Calculated properties

Q: What does r2SCAN, with a whole hole give for hexagonal calcium gallium nitride (Ca₃GaN₃) (P6₃/m) (element: N, hole: whole)?
A: The first inflection point of the N K-edge with a full core hole is 396.2 eV, the energy of the first absorption maximum at the nitrogen K edge in the full-core-hole (FCH) approximation is 397.0 eV, the cross-section σ at the first nitrogen K-edge NEXAFS peak with a full 1s hole is 0.960 Mb and the N K-edge XANES main peak position with a full core hole is 400.8 eV.